First-principles data

| Compound | Space group | System | Theory | Remark | Change in the relaxed work of separation per Li atom (its segregation energy from the crystal to the new surface, negative if it embrittles) [eV] | Relative change in the relaxed work of separation (from the pure crystal's) [%] |
|---|---|---|---|---|---|---|
| hexagonal Co | P6₃/mmc | (0001) cleavage with Li replacing Co atoms at the fracture plane, 4.78 Li per nm² or 1 per 4 primitive cells of the plane, neutral cell, cut between atomic planes 1.98 Å apart | r²SCAN+rVV10 on rescaled PBEsol geometries | the same calculation in PBEsol missed its lab check | -1.01 | -15.0 |